Simulation summary

Formula & Case & Theory & Remark & Result \\
\hline
amorphous oxide of Ga and Zn in the atomic ratio 1:1 & O atom (bonded to 1 Ga and 2 Zn; 3.14 Å from the defect) at an O vacancy with one H 4.0 Å away (charge -1; as H on metal; the missing O was bonded to 2 Ga and 2 Zn; the metals nearest to the vacant site are Ga at 1.3 Å, Zn at 1.8 Å, Zn at 2.1 Å, Zn at 3.2 Å and Zn at 3.4 Å) & r²SCAN & such values missed their lab check; a learned potential made the glass; metals trap two of the electrons & quadrupole coupling C_Q of ¹⁷O 4.87 MHz; field-gradient asymmetry η 0.59 \\
gaseous PH2(OSiMe3) & name: (trimethylsiloxy)phosphine & G0W0@ωB97X-D3(BJ)//ωB97X-D3(BJ) & - & binding energy of occupied level 1 (counted from the highest, with levels of like energy grouped) 9.6 eV; binding energy of occupied level 2 (counted from the highest, with levels of like energy grouped) 10.7 eV; binding energy of occupied level 3 (counted from the highest, with levels of like energy grouped) 11.0 eV; binding energy of occupied level 4 (counted from the highest, with levels of like energy grouped) 12.0 eV; binding energy of occupied level 5 (counted from the highest, with levels of like energy grouped) 13.2 eV; binding energy of occupied level 6 (counted from the highest, with levels of like energy grouped) 13.8 eV \\